Calculations on the neutral point defect Cr$_{\mathrm{W}}$ (site 2 of 2) in hexagonal NbW$_{4}$CrN$_{6}$ (space group P-6m2, no. 187) (48-atom cell, from the pure elements) with GGA-PBEsol (remark: not the ground state; doubtful) yield an energy of formation of -0.96 eV. Calculations on the neutral point defect V$_{\mathrm{P}}$ (site 2 of 4) in trigonal ordered AlP$_{0.5}$As$_{0.5}$ (space group P3m1, no. 156) (64-atom cell, from the pure elements) with r²SCAN+D4 yield an energy of formation of 4.61 eV. With GGA-PBEsol, we obtain for the neutral point defect N$_{\mathrm{i}}$ in hexagonal Cu$_{3}$Ge (space group P6$_{3}$/mmc, no. 194) (24-atom cell, Cu-rich) an energy of formation of 2.37 eV. With HSE, we obtain for the neutral point defect V$_{\mathrm{Ba}}$ in trigonal Ba$_{2}$Mg$_{6}$Ge$_{3}$ (space group P31m, no. 157) (33-atom cell, from the pure elements) (remark: doubtful: it includes the strain energy of another functional's geometry) an energy of formation of 2.98 eV. Calculations on the neutral point defect V$_{\mathrm{As}}$ in monoclinic K$_{2}$AuAsS$_{4}$ (space group P2$_{1}$/m, no. 11) (32-atom cell, from the pure elements) with HSE (remark: doubtful: it includes the strain energy of another functional's geometry) yield an energy of formation of 2.42 eV. Calculations on the neutral point defect V$_{\mathrm{Hf}}$ (12-fold site) in tetragonal Hf$_{2}$Zr$_{2}$O (space group P4/mmm, no. 123) (40-atom cell, from the pure elements) with HSE (remark: doubtful: it includes the strain energy of another functional's geometry) yield an energy of formation of 2.89 eV. With SevenNet-0 (machine-learned potential), we obtain for the neutral point defect V$_{\mathrm{O}}$ in monoclinic Ag$_{2}$PdO$_{2}$ (space group C2/m, no. 12) (35-atom cell, from the pure elements) an energy of formation of 0.97 eV. With r²SCAN, we obtain for a neutral Cu-on-As antisite in CaCu6As2 (space group P4/mmm) (36-atom cell, from the pure elements) an energy of formation of 0.96 eV.